[r²SCAN] beta-Si3N4 (space group P6_3/m), nearest-neighbor Al_Si–V_N pair, charge -1, Cs symmetry, local vibrational mode: the 2nd highest of 2, mostly of atoms other than the defect's Al, in a phonon gap (remark: its lab check passed, but had no case like this): vibrational frequency in the harmonic approximation = 825 cm-1, harmonic vibrational frequency with one ¹⁴N atom 1.88 Å from the defect's Al replaced by ¹⁵N = 810 cm-1
[ωB97X-D3(BJ)] gaseous LaH(NMe2)2⁻, doublet, anion of: bis(dimethylamido)hydridolanthanum: E_ZPE = 4.466 eV
[r2SCAN+rVV10] one Rh adatom at the triangular-microfaceted B step of the Ag(111) surface (remark: the adatom is metastable, as it's lower once it enters or rearranges the surface): nearest-neighbor Ag distance at the step foot = 2.62 angstrom, Bader atomic charge at the step foot = -0.16 e, absolute value of the Hirshfeld magnetic moment at the step's foot = 0.92 μB
[r²SCAN] amorphous Ga-Zn oxide (Ga:Zn = 1:1), H atom (neighbours Zn at 1.64 Å (which has 3 O), Ga at 1.77 Å (4 O); nearest O at 2.46 and 2.48 Å) at interstitial H (charge -1; as H on metal; nearest metals Zn at 1.6 Å, Ga at 1.8 Å, Zn at 2.4 Å, Ga at 3.0 Å and Zn at 3.1 Å) (remark: such values missed their lab check, which had only other elements; a learned potential made the glass; usually not the lowest form at this charge): ²H NMR quadrupolar coupling parameter C_Q = 0.054 MHz, electric-field-gradient (EFG) asymmetry η = 0.52
[r2SCAN-D4/SMD//B3LYP-D4] aqueous cleavage of the Si-O bond of SiF-O at a bridgehead of the cage Si(OSiH2O)3SiH (a cluster model of SiO2) by HF, associative attack at 1 molar etchant, with 3 more water molecules included explicitly (remark: this method missed its lab check): free energy of the pre-reaction complex with respect to the isolated reactants at 25 °C = 35.7 kJ/mol, free energy of TS1 (Si–F formation with H transfer) relative to the isolated reactants at 25 °C = 53.1 kJ/mol, relative free energy ΔG of the adduct IM1 at 25 °C (separated reactants taken as zero) = 33.9 kJ/mol, second-intermediate free energy referenced to the free reactants (adduct, 25 °C) = 37.0 kJ/mol, free energy at 25 °C of the third activated complex (cleavage of the Si-O bond) with the separated reactants taken as zero = 39.8 kJ/mol, ΔG(separated reactants → product complex) at 25 °C = 7.8 kJ/mol
[HISS] hexagonal La2O3, Ni_La defect, spin-polarized, total moment 5 μB at charge state +2 and 4 μB at charge state +1 (remark: the same atoms are lower as another defect; the spin is unsure; such values missed their lab check): E_rel (q = +2, from the q = +1 geometry) = 1.13 eV, HR factor, q = +2, starting at the q = +1 geometry = 42, 1D effective phonon energy ħΩ, charge +2, +2/+1 CCD = 22 meV, E_rel (q = +1, from the q = +2 geometry) = 1.25 eV, HR factor, q = +1, starting at the q = +2 geometry = 43, 1D effective phonon energy ħΩ, charge +1, +2/+1 CCD = 25 meV
[r2SCAN ΔSCF] indium gallium oxide (amorphous, 3 In per 1 Ga), In atom (neighbours O at 2.07, 2.11, 2.16 and 2.20 Å; H at 1.79 Å; nearest metal In at 3.36 Å; 1.79 Å from the defect) at interstitial H (charge -1; as H on metal; nearest metals In at 1.8 Å, In at 1.9 Å, In at 3.0 Å, In at 3.1 Å and In at 3.1 Å) (remark: not checked against measurements; a learned potential made the glass; usually not the lowest form at this charge; without the cell's charged background, about 0.2 eV higher per unit of positive charge): XPS chemical shift ΔE_b of the In 3d level relative to its mean in the defect-free film = -0.06 eV
[r2SCAN+rVV10] polar orthorhombic (Pca21) Hf0.5Zr0.5O2 with Ba on 6.25% of the cation sites and Ta on 12.5% of the cation sites, stress-free, one quasi-random Hf13Zr13Ta4Ba2O64 cell, uniform polarization reversal through the tetragonal structure (remark: this method missed its lab check; real films switch at far lower fields): intrinsic coercive field for forward switching, from the steepest slope of the energy path = 12.5 MV/cm, intrinsic coercive field from the maximum slope of the switching path, backward = 13.6 MV/cm
[HSE06] tetragonal SrTiO3 (space group I4/mcm), Ir_Ti defect, charge +2, spin 3/2, about C1 symmetry, nucleus: Ir with 6 O at 1.89 to 1.92 Å, part of the defect and with the most spin (remark: transition-metal guests' couplings missed their lab check; much of the isotropic part may be the PAW potential's error; the PAW potential made test molecules' isotropic parts too large; some of the distortion may be the host's own; the orbital term is left out, and may be large; the isotropic part lacks core polarization; in a test radical the isotropic part was over 25% off the all-electron value): principal ¹⁹³Ir hyperfine coupling constant (smallest in magnitude) = -74.6 MHz, iridium-193 hyperfine tensor eigenvalue with the second-largest absolute value = -74.7 MHz, principal value of A(¹⁹³Ir) with the largest magnitude = -74.8 MHz
[r2SCAN + T-matrix and Boltzmann transport] wurtzite ZnO (space group P63mc), Mo on Zn's site, charge +2, 2 unpaired electrons, no free-carrier scattering, 1e20 defects/cm³, averaged over directions (remark: this method missed its lab check on dopants that give free carriers; the defect's scattering is probably a little low; leaves out scattering by the defect's spin or reorientation; rough, as an atom is too loosely held to be harmonic; its structure depends on the supercell's size): reduction in lattice thermal conductivity at 300 K = 45 %, defect contribution to the thermal resistivity at 300 K = 17 m K/kW
[optB88-vdW on rev-vdW-DF2 geometries] hydroxylated α-Al2O3(0001), with 15.3 bridging OH per nm², ordered monolayer of the aminosilane C15H33NSi (O-H* + R-SiMe2(NMe2) → O-SiMe2R* + HNMe2, R = undec-10-enyl) (remark: not checked against measurements; a small difference, which magnifies errors): incremental reaction energy per added molecule (2.04 → 2.56 nm⁻², negative if exothermic) = -1.1 eV, incremental reaction energy per added molecule (2.56 → 3.41 nm⁻², negative if exothermic) = 2.1 eV
[LDA] wurtzite ZnO with Se on 2.08% of the anion sites, stress-free, Zn48O47Se cell, lowest unconstrained path found for polarization reversal in 48 formula units (remark: not checked against measurements): energy barrier for polarization reversal = 63.2 meV per formula unit
[rev-vdW-DF2//r2SCAN+rVV10] (101) surface of α-cristobalite SiO2 with 4.9 Q³ silanols per nm², reaction O-GeI3* + H → O-GeI2* + HI (ligand's removal by a hydrogen atom; following O-H* + GeI4 → O-GeI3* + HI; the grafted Ge is bonded to one O of the surface), periodic cell with a 1.63 nm² cross section (remark: not checked against measurements; no saddle was found): overall barrier for reaction and desorption, taken as the largest uphill energy difference from any earlier to any later state = 0.35 eV
[DD-r2SCAN] cubic GaP, Au_Ga defect, ground-state configuration in each charge state (remark: the spin is unsure; not checked against measurements): E(1-/0) - E_VBM = 0.62 eV, dε(0/-1)/dP, referenced to the VBM = -1 meV/GPa, linear pressure coefficient of E_CBM − ε(0/-1) = -16 meV/GPa
[RPBE] Ru at the Σ9 (114)[1-10] symmetric tilt grain boundary in fcc Rh, one solute atom per 1.23 nm² (remark: the same calculation in r2SCAN missed its lab check): min E_seg vs. substitutional solute in bulk Rh (E_seg < 0: segregation favored) = -0.04 eV
[r2SCAN + dilute-defect thermodynamics] MoSi2 (space group I4/mmm), 0.2 at.% excess Mo (remark: this method missed its lab check on diffusion in compounds; a lower path may exist; uses lower magnetic states in which it wasn't relaxed; may not be converged with the cell's size): Q_eff(V_Mo, ⟂ c, 300 °C) = E_f + E_m = 11.10 eV, Q_2V,eff (⟂ c, 300 °C), E_f,2V + E_m,2V = 9.53 eV
[r2SCAN+rVV10] wurtzite-phase Zn0.67Mg0.33O (0001) layer between two grounded Mo-terminated MoN (0001) contacts, 8 cation planes thick, ordered alloy with zigzag chains of the rarer cation, NiAs-type MoN strained to fit the film, single domain, planes counted from the interface that the polarization points away from (remark: not checked against measurements; an interface reacted): Bader charge averaged over the cations in cation plane 1 = 1.03 e, Bader charge averaged over the cations in cation plane 2 = 1.40 e, Bader charge averaged over the cations in cation plane 3 = 1.40 e, Bader charge averaged over the cations in cation plane 4 = 1.40 e, Bader charge averaged over the cations in cation plane 5 = 1.40 e, Bader charge averaged over the cations in cation plane 6 = 1.40 e
[r2SCAN+rVV10] Ru(0001) with no preadsorbed species, gain peak (mostly the rock of CH3 bonded to N; the lower in wavenumber of 2 such) in the infrared difference spectrum (after less before, reacting groups only, field normal to the surface, 20 cm-1 line width) of the step Ti(NMe2)4 → Ti(NMe2)3* + NMe2*, lateral cell size 1.0 nm² (remark: not checked against measurements; the product may have lower forms): infrared intensity per cell of a single line as high as the gain peak = 1.5 km/mol
[r²SCAN] amorphous Ga2O3, Ga atom (bonded to 4 O; 4.00 Å from the defect) at an O vacancy holding two H (charge 0; as two H on metals; the missing O was bonded to 3 Ga; nearest metals Ga at 1.8 Å, Ga at 1.9 Å, Ga at 2.0 Å, Ga at 2.8 Å and Ga at 3.2 Å) (remark: such values missed their lab check; a learned potential made the glass): ⁷¹Ga QCC (C_Q) = 13.6 MHz, electric-field-gradient (EFG) asymmetry η = 0.86
[harmonic transition-state theory on RPBE//rev-vdW-DF2] *CH3CCHCCH → *CH3CCHC + *CH on the Al-terminated (10-11) facet of Ni2Al3: log10 of the forward rate coefficient in s⁻¹ at 200 °C = -2.2, log10 of the forward rate coefficient in s⁻¹ at 300 °C = 0.6, log10 of the forward rate coefficient in s⁻¹ at 400 °C = 2.5, log10 of the site-normalized backward rate constant in s⁻¹ at unit coverages, 300 °C = -9.0
[HSE06 on r2SCAN+rVV10 geometries] (Be, Ge)-codoped w-AlN with Be on 16.7% and Ge on 16.7% of cation sites, zero external stress, single Al32Be8Ge8N48 SQS cell, concerted ferroelectric switching via layered hexagonal geometry (remark: not checked against measurements): energy barrier for polarization reversal = 323.5 meV per formula unit
[harmonic transition-state theory on RPBE//rev-vdW-DF2] the reaction NiCp(NO)* → Ni(NO)* + (Cp)* on Ni-terminated δ-Ni2Si(100) (axes b < a < c) precovered with 13.4 Si per nm², 1.05 nm² cell (remark: an adsorbed state may be short-lived; the barrier may be too high, as the path starts above the reactants' lowest state; the surface itself rearranges; DFT didn't follow the whole path; may be too fast, as any rise to the separated fragments isn't counted): log10 of the forward rate coefficient in s⁻¹ at 200 °C = -0.1, log10 of the forward rate coefficient in s⁻¹ at 300 °C = 2.2, log10 of the forward rate coefficient in s⁻¹ at 400 °C = 3.9
[r²SCAN] RuAl (space group Pm-3m), N-O pair (interstitial N and interstitial O), CsCl type structure, 108-site supercell, 3.02 Å apart, sharing no host neighbours, N beside 2 Al and 4 Ru, O beside 2 Al and 2 Ru (remark: not checked against measurements; the interaction reaches far, so further shells and periodic images may matter): binding energy (positive for attraction) = -0.305 eV
[harmonic transition-state theory on RPBE//rev-vdW-DF2] reaction HfCpCl3* + SiCl3* → HfCpCl2* + SiCl4* on Si-terminated HfSi(210) (axes b < c < a) (remark: a lower minimum than the products' lies just after the saddle): log10 of the site-normalized backward rate constant in s⁻¹ at unit coverages, 300 °C = 9.7